Computed values

| crystal | symmetry | system | theory | remark | result |
|---|---|---|---|---|---|
| gaseous BCl | - | name: boron monochloride | binary-encounter-Bethe (BEB) theory on Hartree-Fock orbitals with an ωB97M-V threshold | not checked against measurements | total ionisation cross section σ_ion for 100 eV electrons 4.77 Å²; total ionisation cross section σ_ion for 200 eV electrons 3.65 Å²; total ionisation cross section σ_ion for 500 eV electrons 2.08 Å²; total ionisation cross section σ_ion for 1000 eV electrons 1.25 Å² |
| reaction TaF(OH)(g) + e⁻ → TaF(g) + OH⁺(g) + 2e⁻ | - | - | CCSD(T)//ωB97X-D3(BJ) | not checked against measurements; a ground state's spin is unsure; spin-contaminated | 0 K thermochemical threshold energy 18.32 eV |
| InGaZnO4 (IGZO) | P2/m, no. 10 | N_O-v_O associate, Ga and Zn ordered in rows, charge -1, C1 symmetry, atom: the defect's N, with 2 Ga and 2 Zn as neighbours | DFT (r2SCAN) | - | highest local vibrational mode (LVM) frequency with only this atom allowed to move 715 cm-1; single-atom vibrational frequency along the axis of intermediate stiffness with all other atoms frozen 614 cm-1; lowest principal Einstein frequency of the atom with the rest of the lattice held fixed 484 cm-1 |
| O interstitial in an O-enriched TiN(001)/a-ZrO2/TiN(001) stack (+5.2 O/nm²) | - | interface 2, 1.7 Å from the electrode's surface plane, 8.6×10¹³ /cm² | DFT-PBEsol | one site in one model; includes a wider rearrangement of the stack; only its sign was checked against measurements | change in electron barrier height, ΔΦB,n (positive = higher EWF) 0.19 eV |